formula, symmetry, case, lab value, theory, calculated band-gap energy [eV]
Ag2CuNi, Cmm2, 2 + 2 superlattice, -, PBEsol+SOC, 0.00
Hg5ZnS2Te4, P3m1, -, -, B3LYP, 0.42
CaPd2SnSi, I4mm, -, -, HSE06, 0.00
Ta4MoWFe2, P4/mmm, 1 + 1 superlattice, -, HSE06, 0.00
Cu4NiAg, Amm2, -, -, PBEsol+DMFT, 0.00
Heusler Co2MnSi, -, -, "band gap = 0 eV (full-Heusler, metallic, no gap)", LDA, 0.00
NKN, P4mm, 2 + 2 superlattice, -, r²SCAN, 1.87
sodium metaniobate, Pm-3m, -, band gap = 3.29 eV (cubic perovskite), GW (G0W0@HSE06), 3.23
CoRuNiAl, P4/nmm, 1 + 1 superlattice, -, TM, 0.00
SiGeS4, Pc, 2 + 2 superlattice, -, evGW0@r2SCAN, 4.60
CoNiSi2, P21/m, 4 + 4 superlattice, -, r²SCAN, 0.00
MoTaO4, P2/m, -, -, PBEsol+DMFT, 1.12